Simulation summary

When Al₅Ni₃PtIr [P4mm, tetragonal] (+1.2% biaxial strain parallel to (001)) is calculated with HSE, the DOS within ~0.2 eV of E_F is 0.240 states/eV per atom.
When VCo [Pm-3m] (+3% uniaxial strain along [111], other dimensions held) is calculated with v2-sregTM, the DOS within ~0.2 eV of E_F is 0.661 states/eV per atom, the mean Fermi velocity ⟨v_F⟩ is 2.958 10⁵ m/s, the spin polarisation near the Fermi level is 64.93 % and the largest on-site spin moment is 1.359 μB.
When Sc2Ni3 [Cmce] is calculated with OFR2, the DOS within ~0.2 eV of E_F is 0.721 states/eV per atom.
We ran r²SCAN on CoSi₂ [C2/m, monoclinic] (at the lattice parameters of CoGe₂) and found that its DOS within ~0.2 eV of E_F is 0.454 states/eV per atom, its Voigt–Reuss–Hill shear modulus is 49.31 GPa, its Hill Young's modulus E_H is 123.1 GPa, its Poisson's ratio (Hill) is 0.248, its longitudinal sound velocity v_l (polycrystalline) is 5.741 km/s and its shear sound speed (polycrystalline) is 3.323 km/s. Experimentally, unstrained CoSi2 (Fm-3m) has a Young's modulus of 160 GPa.